DFT results

## monoclinic HfO2, Nb_{Hf}–Sr_{Hf}, charge 0, spin 1/2, about C1 symmetry, nucleus: Hf with 7 O at 2.02 to 2.46 Å, 2.03 Å from the atom with the most spin
DD-PBE0 on HSE06 geometries results
remark: this charge is never the stable one; the isotropic part lacks core polarization
isotropic ¹⁷⁷Hf hyperfine coupling a: -23.0 MHz
axial ¹⁷⁷Hf hyperfine coupling b (A∥ = a + 2b): -0.89 MHz

## HfZrO4 [No. 7], Sr_{Hf} defect, polar orthorhombic phase, Hf and Zr in alternate (001) planes, charge -1, spin 1/2, about C1 symmetry, nucleus: Hf with 7 O at 2.04 to 2.25 Å, 3.15 Å from the atom with the most spin
PBEsol on HSE06 geometries results
remark: this charge is never the stable one; the isotropic part lacks core polarization
isotropic ¹⁷⁷Hf hyperfine coupling a: -6.23 MHz
axial ¹⁷⁷Hf hyperfine coupling b (A∥ = a + 2b): -0.24 MHz